## rhombohedral SrSc₂HfO₆ (strontium scandium hafnium oxide) (R3̄)
DD-PBE0+SOC results
theoretical minimum direct energy gap: 7.386 eV

## rhombohedral Cd₃BeS₂Te₂ (R3m)
hybrid DFT (HSE06) results
theoretical minimum direct energy gap: 0.888 eV

## PbZnSSe (P63mc)
DFT (r2SCAN) results
theoretical minimum direct energy gap: 1.917 eV

## Rb4Li2BiSb (Amm2), +3% uniaxial strain along [001]
hybrid DFT (HSE06) results
theoretical minimum direct energy gap: 1.173 eV
strain energy per atom: 1.767 meV/atom
uniaxial tensile stress (negative in compression): 0.462 GPa